Computed values

r²SCAN with HSE06's shift run on amorphous SiO2-BaO-B2O3 (molar ratio 63.9:31.4:4.7) (remark: a learned potential made the glass) finished: theoretical Tauc gap = 6.08 eV, RI at 633 nm = 1.617
r²SCAN with HSE06's shift run on amorphous B2O3-Al2O3-ZrO2 (molar ratio 55.6:15.4:29.1) (remark: a learned potential made the glass) finished: theoretical Tauc gap = 5.86 eV, RI at 633 nm = 1.668
r²SCAN with HSE06's shift run on amorphous Si44Te40Ge16 (remark: a learned potential made the glass; this method failed a lab check: Tauc gap, between like materials) finished: theoretical Tauc gap = 0.801 eV
r²SCAN with HSE06's shift run on amorphous SiO2-Y2O3 (molar ratio 83.7:16.3) (remark: a learned potential made the glass) finished: theoretical Tauc gap = 6.70 eV, RI at 633 nm = 1.628
r²SCAN with HSE06's shift run on amorphous HfO2-SiO2-SrO (molar ratio 70:24:6) (remark: a learned potential made the glass) finished: theoretical Tauc gap = 5.74 eV, RI at 633 nm = 1.928
r²SCAN with HSE06's shift run on amorphous La2O3-ZrO2-HfO2 (molar ratio 25:46.2:28.7) (remark: a learned potential made the glass) finished: theoretical Tauc gap = 5.27 eV, RI at 633 nm = 2.095
r²SCAN with HSE06's shift run on amorphous Si84Al16 oxynitride with 48% N (remark: a learned potential made the glass) finished: theoretical Tauc gap = 5.29 eV, RI at 633 nm = 1.793
r²SCAN with HSE06's shift run on amorphous Te36Se30As27S7 (remark: a learned potential made the glass; this method failed a lab check: Tauc gap, between like materials) finished: theoretical Tauc gap = 0.997 eV
r²SCAN with HSE06's shift run on amorphous Si0.7Y0.24Al0.06O0.74N0.74 (remark: a learned potential made the glass) finished: theoretical Tauc gap = 4.65 eV, RI at 633 nm = 1.910
r²SCAN with HSE06's shift run on amorphous S37Sb26Se25Ge12 (remark: a learned potential made the glass; this method failed a lab check: Tauc gap, between like materials) finished: theoretical Tauc gap = 1.87 eV
r²SCAN with HSE06's shift run on amorphous La2O3-BaO (molar ratio 40.8:59.2) (remark: a learned potential made the glass) finished: theoretical Tauc gap = 4.33 eV, RI at 633 nm = 2.007
r²SCAN with HSE06's shift run on amorphous HfO2-Y2O3 (molar ratio 78.8:21.2) (remark: a learned potential made the glass) finished: theoretical Tauc gap = 5.49 eV, RI at 633 nm = 2.036